First-principles data

r²SCAN+rVV10 with HSE06 band edges predicts that tetragonal Ag2BaGeS4(110) on top of rhombohedral RbSmSe2(11-20) (remark: 4f levels left out) has a band offset VBM(Ag2BaGeS4) − VBM(RbSmSe2) of 0.44 eV and a band offset CBM(Ag2BaGeS4) − CBM(RbSmSe2) of -0.45 eV. r²SCAN gives RhSn2 on AlGaN2(000-1) an interfacial energy of 2.08 J/m². HSE06 + SOC gives the Ge/AlAs0.25P0.4375Sb0.3125 heterojunction, coherently strained to (110)-oriented Ge a band offset VBM(Ge) − VBM(AlAs0.25P0.4375Sb0.3125) of 0.780 eV, a calculated Eg(Ge) of 0.716 eV and a calculated Eg(AlAs0.25P0.4375Sb0.3125) of 1.331 eV. r²SCAN+rVV10 gives R-3c Al2O3(0001) on R-3m Tl2O(0001) an ideal work of separation (W_sep) of 0.62 J/m², a shortest film–substrate distance of 2.75 Å and an interfacial dipole energy of -0.22 eV. r²SCAN+rVV10 predicts that orthorhombic Si2N2O(110)/cubic TaC(100) (remark: an idealized interface; this method failed its lab check) has an inverse interfacial capacitance density in the static limit of -2.6 m²/F and an interface contribution to EOT (relaxed ions) of -0.9 Å. r²SCAN+rVV10 gives cubic HfN(100)/tetragonal Ni2B(101) an ideal work of separation (W_sep) of 3.69 J/m², a shortest film–substrate distance of 1.99 Å and a ΔΦ (HfN relative to Ni2B) of -2.78 eV. r²SCAN+rVV10 with HSE06 band edges gives AgMg(110) on YF3(111) (β-YF3 structure) an Ec − EF at the interface of 3.14 eV. HSE06 + SOC predicts that the ZnSe/MgS0.6875Se0.25Te0.0625 heterojunction, coherently strained to (110)-oriented GaAs has a band offset CBM(MgS0.6875Se0.25Te0.0625) − CBM(ZnSe) of 0.532 eV, a band offset VBM(ZnSe) − VBM(MgS0.6875Se0.25Te0.0625) of 0.640 eV, a calculated Eg(ZnSe) of 2.318 eV and a calculated Eg(MgS0.6875Se0.25Te0.0625) of 3.490 eV. r²SCAN+rVV10 with HSE06 band edges predicts that Pnma IrSi(010) on I-42d ZnGeAs2(101) (remark: this method failed a lab check: a barrier's change between two metals on one substrate) has an Ec − EF at the interface of 0.71 eV and an EF − Ev at the interface of 0.32 eV. r²SCAN+rVV10 gives Pm-3m LaPd3(110) on R-3c LaAlO3(11-20) a shortest film–substrate distance of 2.32 Å and an interfacial dipole energy of 0.14 eV. HSE predicts that TiSi(010)/Si(110) interface with Al substituted for Si (1.59×10¹⁴ atoms/cm²) (remark: an idealized interface; the same calculation in r2SCAN failed its lab check) has a Schottky barrier height for electrons of 0.58 eV and a p-type Schottky barrier height of 0.57 eV. r²SCAN predicts that ZrRh3 on Si(111) has an interfacial energy of -1.39 J/m².